DFT results

Task: estimate the DFT (PBEsol) result for Mg2Cd3Se3Te2 (R3m).
Answer: calculated Eg 0.34 eV

Task: estimate the DFT (r2SCAN) result for Pb4Sn2Se5Te (P3m1) (at p = 6 GPa).
Answer: volume per atom 26.8 Å^3/atom